Formula	Symmetry	Functional	Remark	Energy of formation [eV/atom]
WAl5	P6322	revPBE	doubtful: it includes the strain energy of another functional's geometry	-0.2
Li2Pd7Pt5Cd2	I-42m	DFT-r2SCAN	-	-0.3
Sc2BiSbSe4Te2	Cm	PBE+D3(BJ)	-	-0.9
SrYTiB2O7	R3	revTPSS	doubtful: it includes the strain energy of another functional's geometry	-2.8
W2MoN3	P-6m2	SevenNet-l3i5 (machine-learned potential)	-	-0.2
InYGeSiO7	P1	DFT-PBE	-	-2.4
AgAlO2	Pna21	DFT-r2SCAN	-	-2.1
RuCuAl4	R-3m	MACE-MPA-0 (machine-learned potential)	-	-0.3